Simulation summary

| Compound | Symmetry | System | Functional | Remark | Result |
|---|---|---|---|---|---|
| Ti_5 on clean GaN(10-10) | - | lowest-energy isomer identified, without surface reaction | r2SCAN+rVV10 | this method missed its lab check; rests on an intact structure that is metastable against reacting with the surface | energy per atom relative to the bulk metal 0.52 eV; per-atom atomization energy of the supported cluster, to free atoms and the bare surface 4.35 eV; reaction energy for dissociation into adsorbed fragments of 3 and 2 atoms -0.83 eV |
| product complex (PC) for the ligand exchange AlH2Cl(g) + SiH4(g) → AlH3(g) + SiH3Cl(g) | - | S = 0 | ωB97X-D3(BJ) | - | Al-Cl bond length (bond that breaks during the reaction) 2.51 angstrom; MBO of the Al–Cl bond that breaks in the reaction 0.34; Si-H bond length (bond that breaks during the reaction) 2.82 angstrom; MBO of the Si–H bond that breaks in the reaction 0.05; Al-H bond distance (bond that forms during the reaction) 1.60 angstrom; MBO(Al–H) for the bond formed during the reaction 0.90 |
| the reaction acac* → CH3C(O)CHC(CH2)O* + H* on Al-terminated NiAl(100) | - | acac: acetylacetonate | harmonic transition-state theory on r2SCAN+rVV10//rev-vdW-DF2 | the same calculation in rev-vdW-DF2 missed its lab check on barriers | log10 of the forward rate constant in s⁻¹ at 200 °C 5.8; log10 of the forward rate constant in s⁻¹ at 300 °C 7.1; log10 of the forward rate constant in s⁻¹ at 400 °C 8.0; log10 of the reverse reaction rate per site in s⁻¹ at unit coverages and 300 °C -2.3 |
| layered hexagonal (held flat) ZnO with Be on 8.33% of the cation sites | - | clamped to the wurtzite phase's (0001) plane at +3% biaxial strain, one quasi-random Zn44Be4O48 cell | r2SCAN+rVV10 | - | V/N_cation 21.61 Å³; c-to-a ratio 1.422; σin-plane, mean (+ tensile, − compressive) -6.0 GPa |
| (0001)-oriented α-Al2O3 with its surface hydroxylated to 15.3 bridging OH per nm² | - | Cl atom (in BCl; bonded to B) of the adsorbed product of the step O-H* + O-BCl2* → (O)2BCl* + HCl (earlier: BCl3 binds at O-H and loses Cl as HCl), adsorbate coverage of 0.73 per nm² | r2SCAN ΔSCF on r2SCAN+rVV10 geometries | not checked against measurements; the product may have lower forms | Cl 2p3/2 core-level shift (CLS) from the line of Cl bound to B in gas-phase BCl3 -4.37 eV; initial-state component of the Cl 2p3/2 binding energy shift with respect to Cl bound to B in gaseous BCl3 -3.20 eV; final-state effect on the Cl 2p3/2 core-electron binding energy shift from Cl bonded to B in gaseous BCl3 -1.17 eV |
| monoclinic ZrO2 (P21/c) alloyed with Ca and Ta at 6.25% and 12.5% of the metal sites, respectively | - | fully relaxed, single Zr26Ta4Ca2O64 SQS | HSE06 | not checked against measurements | computed Eg (counting any defect levels) 5.09 eV |
| α-cristobalite SiO2(101) with 4.9 single silanols per nm² | - | band of the O-H stretch of weakly hydrogen-bonded OH bonded to Si (the lower in wavenumber of 2 such; 4 modes per cell) at the reacting site before the step O-H* + HfCp2Cl2 → O-Hf(C5H5)2Cl* + HCl, 1.6 nm² cell | PBEsol | not checked against measurements | IIR per cell (E ⊥ surface) 57 km/mol |
| amorphous InGaO_x (In/Ga = 3/1) | - | O atom (neighbours Ga at 1.85 Å (which has 4 O), In at 2.12 Å (5 O), In at 2.14 Å (7 O)), undefected host, quenched structure no. 5, broadening width 1 eV, energies corrected to reproduce the experimental peak in ZnO | LAK with a full core hole on r2SCAN geometries | not checked against measurements; a learned potential made the glass | O K-edge absorption cross section at the 1st of 3 peaks 1.06 Mb; cross section at the 2nd of 3 maxima in the O K-edge NEXAFS 0.70 Mb; O K-edge XAS peak height (absolute cross section, 3rd of 3 peaks) 0.64 Mb |
| Cl transfer to the surface (NiCl2* → NiCl* + Cl*) on the Si-terminated NiSi2(111) slab with a preadsorbed Ni layer of 15.6 atoms nm⁻² | - | cell cross-section 1.15 nm^2 | rev-vdW-DF2 | this method missed its lab check on clean surfaces' barriers | Ea from the adsorbed reactant 0.42 eV; transition-state energy relative to the separately adsorbed products 0.09 eV; ETS relative to the gas-phase reactant -3.20 eV |
| protonolysis reaction In(OH)F2(g) + H2O(g) → In(OH)2F(g) + HF(g) | - | - | PBE0-D3(BJ)//ωB97X-D3(BJ) | - | ΔrH(298 K) 20.9 kJ mol⁻¹ |
| adsorbate-free NiO(100) | - | etch step CCl4(g) → CCl3 (on 2 Ni) + Cl (on 1 Ni), where the CCl3 is held only through its Cl, with no bond from its C to the surface (CCl4 breaking its C-Cl bond), 1.38 nm^2 surface supercell | HSE06-D3(BJ)//r2SCAN+rVV10 | not checked against measurements; no Hubbard U | E_ads before reaction (negative = bound) -0.72 eV; energy of reaction, separated reactants to product 0.53 eV; overall reaction energy of the same dissociative step from non-interacting reactants to the most stable final state found (which may not be bonded as written) 0.37 eV |
| the aqueous cleavage of the Ge-Ge bond of Ge(OGeH3)2(GeH3)-GeH3 (a cluster model of germanium under its native oxide) by HF | - | 3 further explicit waters, etchant at 1 mol/L, associative path | r2SCAN-D4/SMD//B3LYP-D4 | this method missed its lab check; no saddle was found, so a constrained structure stands in for it | ΔG(TS2, Ge–Ge cleavage) vs. separated reactants at 25 °C 121.4 kJ mol⁻¹ |
| F_O defect in a-In-Zn-O (In/Zn = 1/2) | - | mean over 3 sites with 2 In + 1 Zn around the defect's anion | HSE06 | a learned potential made the glass; not checked against measurements; a lower hop is often missed; one hop doesn't show how mobile it is | lowest single-hop migration barrier of F, charge +1 1.43 eV |
| O dangling bond (backed by one Si) with added OH near the interface of SiO2 on Si0.75Ge0.25(001) strained to Si | - | 5.4 Å from interface 1 on the amorphous SiO2 side | HISS | one site in one model; shallow levels aren't counted; a lower structure may be missing | lowest-energy charge state over the entire Si0.75Ge0.25 bandgap 0.00 e |
| HfZrO4 | Pc | La on Zr's site, net spin 1 μB at charge 0 and 0 μB at charge -1 | r2SCAN | the same atoms are lower as another defect; the host also self-traps holes; from an extrapolated curve; such barriers missed their lab check, and real ones can be far lower | ΔEb for hole capture, q = -1 (classical, from potential energy curves along the configuration coordinate) 0.12 eV; Marcus activation energy for hole capture by the defect in charge state -1 0.17 eV |
| the aqueous equilibrium [Ru(OH)4(H2O)2] + C4H6O6 ⇌ [Ru(C4H3O6)(OH)(H2O)2] + 3 H2O | - | ligand, in any protonation state: L-tartrate | r2SCAN-D4/SMD//B3LYP-D4 with 12 explicit outer waters | not checked against measurements, and ωB97M-V/SMD's mean absolute error on binding constants is 2.5 log units | log_10 K (25 °C) 7.5 |